Calculated properties

compound	system	functional	remark	result
gas-phase ligand exchange Ir(EtCp)(cod) + AlH3 → IrH(cod) + AlH2(EtCp)	cod: 1,5-cyclooctadiene	r2SCAN-D4//ωB97X-D3(BJ)	not checked against measurements; one step's saddle wasn't found in DFT	ΔHTS (298 K, singlet, step 1 of 2, vs. separated reactants) 16.1 kJ mol⁻¹
gas-phase ligand exchange Ir(EtCp)(CO)2 + AlCl3 → IrCl(CO)2 + Al(EtCp)Cl2	-	r2SCAN-D4//ωB97X-D3(BJ)	not checked against measurements	ΔHTS (298 K, singlet, step 2 of 2, vs. separated reactants) 17.3 kJ mol⁻¹